* Rb4Si2GeCS2 [Cm], +1.6% uniaxial strain along [100]: DFT (PBE) electron band mass 0.26 m_e
* ordered W0.2Mo0.8S2 [Cm], under biaxial strain of +3% in the (100) plane: GFN1-xTB (tight binding) (remark: doubtful) electron band mass 0.74 m_e
* Hf1 O8 Si1 Zr2 [Pmm2]: DFT (PBE) electron band mass 0.40 m_e
* InAl3O6 [R3], -0.75% biaxial strain in the (10-10) plane: DFT (PBE) electron band mass 0.35 m_e
* Bi2STe2 [R3m]: PBE+D3(BJ) electron band mass 0.14 m_e
* Ba2SnTiO6 [Amm2], +1.5% uniaxial strain along [001]: DFT (PBEsol) electron band mass 0.45 m_e
* InGaO3 [Cm], +3.6% biaxial strain in the (001) plane, other dimensions held: DFT (PBEsol) electron band mass 0.16 m_e
* Al2 Mg1 O6 Sn1 [R32], external pressure of 8 GPa: optB86b-vdW electron band mass 0.35 m_e
* S1 Se1 W1 [R3m]: PBE+D3(BJ) electron band mass 0.52 m_e
* Cd1 Hg1 Pb3 Se5 [Imm2]: DFT (PBE) (remark: doubtful) electron band mass 0.50 m_e
* zircon-type ScPO4 [I41/amd], -1% biaxial strain in the (001) plane: DFT (LDA) (remark: doubtful) electron band mass 1.68 m_e
* wurtzite ZnSe, under biaxial strain of -0.75% in the (0001) plane: DFT (PBE) electron band mass 0.10 m_e; vs experiment: unstrained ZnSe (F-43m): electron mass 0.1451 m_e (polaron mass, cyclotron resonance)
* Pt1 Sn1 Zr1 [F-43m]: DFT (r2SCAN) electron band mass 0.84 m_e
* Ba2 F6 Mg1 [P-3m1]: DFT (PBE) electron band mass 0.50 m_e
* Nb1 O6 Pb2 Sc1 [Amm2]: DFT (r2SCAN) (remark: doubtful) electron band mass 0.89 m_e
* SiGe [Cm], +2% biaxial strain in the (001) plane: DFT (PBE) (remark: doubtful: the gap is so narrow that the bands may be inverted) electron band mass 0.14 m_e
* ordered AlP0.4As0.6 [Imm2], fixed Ga5P2As3 cell: WC (remark: doubtful) electron band mass 0.33 m_e
* O6 Si2 Sn1 [C2]: WC electron band mass 0.58 m_e
* Al1 O3 Sc1 [C2/m], +4.5% (001) biaxial strain, out-of-plane dimension fixed: DFT (LDA) (remark: doubtful) electron band mass 1.60 m_e
* ordered K1.5Na0.5CrO4 [P-3m1], +1% [0001] uniaxial strain: DFT (r2SCAN) electron band mass 5.25 m_e
* Hg1 Pb1 Se2 [R3m], fixed PbHgTe2 cell: r2SCAN+D3(BJ) (remark: doubtful: the gap is so narrow that the bands may be inverted) electron band mass 0.28 m_e
* ordered PbZr0.5Ti0.5O3 [P4/mmm], external pressure of 12 GPa: DFT (LDA) (remark: doubtful) electron band mass 0.66 m_e
* Li2 O6 Ta1 V1 [R3], under uniaxial strain of +3% in the [0001] direction, other dimensions fixed: DFT (PBE) (remark: doubtful) electron band mass 2.52 m_e
* ordered In0.125Ga0.625Al0.25Se [P3m1], under biaxial strain of -1.5% in the (0001) plane: PBE+D3(BJ) electron band mass 0.46 m_e
* H2 Mo1 O6 Sn1 [R-3]: DFT (PBE) electron band mass 1.01 m_e
* ordered Mg0.75Zn0.25O [Pm-3m]: DFT (PBE) electron band mass 0.26 m_e
* Ba3 Hf2 O9 Zr1 [P-3m1]: DFT (r2SCAN) electron band mass 0.51 m_e
* K1 Mg1 Sb1 [P4/nmm], under biaxial strain of -1.5% in the (110) plane: DFT (PBEsol) electron band mass 0.28 m_e
* KLaTi2O6 [Amm2]: PBEsol+U electron band mass 1.11 m_e
* Cu1 H2 N1 [I-4], external pressure of 2 GPa: DFT (PBEsol) electron band mass 1.37 m_e
* As1 O8 P1 Y2 [I-4m2]: DFT (PBEsol) electron band mass 0.64 m_e
* Al1 B1 N2 [P-6m2], external pressure of 1 GPa: MS2 electron band mass 0.70 m_e